DFT results

compound	space group	theory	result
FeMoO4Cl	P4/nmm	r²SCAN+U	average QTAIM charge of Fe 1.94 e; average QTAIM charge of Mo 2.83 e; average QTAIM charge of O -1.04 e; average QTAIM charge of Cl -0.62 e
thallium calcium manganese fluoride Tl₄CaMn₃F₁₂	Im-3m	r²SCAN+U	average QTAIM charge of Tl 0.88 e; average QTAIM charge of Ca 1.66 e; average QTAIM charge of Mn 1.65 e; average QTAIM charge of F -0.84 e
HfRh₄Al₃ intermetallic	R-3m	r²SCAN	worst-axis ρ0λ 23.8 ×10⁻¹⁶ Ω m²
Ac2PuH8	Immm	r²SCAN	electron effective mass along [100] 3.1 m₀; effective electron mass in the b direction 3.5 m₀; effective electron mass in the c direction 4.5 m₀
copper gold telluride CuAuTe₂	I-42d	r²SCAN+rVV10	total DOS at the Fermi energy calculated with SOC 0.66 per eV per atom
titanium ruthenium silicide Ti₃Ru₄Si	R-3m	r²SCAN	real dielectric function ε1(633 nm) 26; absorptive part ε2 of the complex permittivity for 633 nm light 40
C₈H₉N₃O₂	P-1	r²SCAN+rVV10	elastic modulus c11 17.6 GPa; elastic modulus c12 10.0 GPa; elastic modulus c13 6.3 GPa; elastic modulus c22 19.4 GPa; elastic modulus c23 15.3 GPa; elastic modulus c33 39.5 GPa
RaAm(PO4)2	C2/c	r²SCAN	hole effective mass at 4 degrees from the crystallographic c direction 5.9 m₀; mh at 4° to the (100) plane normal 34 m₀